First-principles data

[transition-state theory on RPBE with PBEsol's prefactor] Cr adatom on Ru(101̄0) (remark: the same calculation in r2SCAN+rVV10 missed its lab check on barriers; the slab's magnetism may be an artefact): rate per path of hopping in the easiest direction (25 °C) = 1.2e+10 s⁻¹, rate per path of hopping in the easiest direction (100 °C) = 3.9e+10 s⁻¹, rate per path of hopping in the easiest direction (250 °C) = 1.5e+11 s⁻¹